[DFT-PBE] ordered Sn₀.₂₅Si₀.₂₅Ge₀.₅ (space group P4̄m2, tetragonal), -1% [100] uniaxial strain (remark: without LO-TO splitting): highest zone-center phonon = 354 cm⁻¹
[PET-MAD-S 1.6 (machine-learned potential)] ordered W₀.₅Mo₀.₅Ge₀.₅Si₁.₅ (space group Pm, monoclinic), -1% isotropic strain within the (001) plane: energy relative to the unstrained cell = 3.782 meV/atom, mean in-plane stress, positive in tension = -4.479 GPa
[PBE+D4] ordered InTe₀.₅Se₀.₅ (space group R3m, rhombohedral): shear modulus (Hill average) = 13.76 GPa, Young's modulus (Hill average) = 35.19 GPa, elastic constant C11 = 55.61 GPa, elastic constant C12 = 17.21 GPa, elastic constant C13 = 15.87 GPa, elastic constant C33 = 35.06 GPa
[DFT-PBEsol] InGaO₃ (space group Cm, monoclinic), +3% [010] uniaxial strain: longest distance from Ga to its first shell of neighbours = 2.121 Å, mean transverse strain = -0.776 %
[DFT-r2SCAN] epsilon-W₂C, (101̄0) plane strained biaxially by +2.4%, remaining dimensions unchanged: density of states within about 0.2 eV of the Fermi level = 0.587 states/eV per atom, energy relative to the unstrained cell = 34.59 meV/atom, mean in-plane stress, positive in tension = 17.53 GPa
[PET-OMat-S (machine-learned potential)] LuLaFe₄ (space group F4̄3m, cubic): bulk modulus = 76 GPa
[DFT-PBEsol] GeInSbTe₄, sheet: density of states within about 0.2 eV of the Fermi level = 0.396 states/eV per atom
[DFT-PBE] gamma-TiCu (space group P4/nmm, tetragonal), P = 1.5 GPa (remark: without LO-TO splitting): highest zone-center phonon = 303 cm⁻¹
[DFT-HSE06] CsAuO (space group Cmcm): theoretical band gap = 2.47 eV
[SevenNet-l3i5 (machine-learned potential)] InGaAl₄P₆ (space group C222, orthorhombic), -0.75% [010] uniaxial strain: energy relative to the unstrained cell = 0.257 meV/atom, uniaxial stress, positive in tension = -0.505 GPa
[DFT-PBEsol] InAg3O2 (space group R-3m): volume = 18.3 Å³ per atom
[PBE+U] Ca₃CoIrO₆ (space group C2/c, monoclinic): magnetic moment = 0.18 μB per atom
[PBE0] Ba₃MgP₂O (space group P4/mmm, tetragonal): theoretical band gap = 1.84 eV
[DFT-PBEsol] ordered Ge₀.₇₅Si₀.₂₅ (space group P6̄m2, hexagonal) (remark: doubtful: so small a gap may close between the k-points): theoretical band gap = 0.02 eV
[DFT-PBEsol] ordered Sc₀.₅Al₀.₅N (space group P4/mmm, tetragonal), with the lattice vectors of ScGaN₂: theoretical band gap = 0.76 eV
[PET-OMat-S (machine-learned potential)] HfN (space group Fm3̄m, cubic), with the lattice vectors of TiN: shear modulus (Hill average) = 193.8 GPa, Young's modulus (Hill average) = 525.6 GPa, elastic constant C11 = 1294 GPa, elastic constant C12 = 266.8 GPa, elastic constant C44 = 86.75 GPa, Poisson's ratio (Hill average) = 0.356; vs expt.: unstrained HfN (NaCl type, Fm-3m): Young's modulus 464 GPa; unstrained HfN (cubic, Fm-3m): shear modulus 202 GPa, Poisson's ratio 0.25